DFT-r2SCAN run on cubic Hf4Co4SnSb3 (space group P-43m, No. 215) finished: net spin moment = 0.00 Bohr magnetons per atom
r2SCAN+rVV10 run on hexagonal KZnAs (space group P-6m2, No. 187) finished: net spin moment = 0.00 Bohr magnetons per atom
DFT-HSE06 run on orthorhombic MgB4 (space group Pnma, No. 62) finished: net spin moment = 0.00 Bohr magnetons per atom
DFT-r2SCAN run on Ti2InN MAX phase finished: net spin moment = 0.00 Bohr magnetons per atom
r2SCAN+rVV10 run on hexagonal Sc2OS (space group P63/mmc, No. 194) finished: net spin moment = 0.00 Bohr magnetons per atom
DFT-r2SCAN run on cubic AcAuSn (space group F-43m, No. 216) finished: net spin moment = 0.00 Bohr magnetons per atom
DFT-r2SCAN run on cubic SrHoNiH5 (space group P213, No. 198) (remark: 4f moments left out) finished: net spin moment = 0.00 Bohr magnetons per atom
DFT-r2SCAN run on orthorhombic CaTi2O5 (space group Pmmn, No. 59) finished: net spin moment = 0.00 Bohr magnetons per atom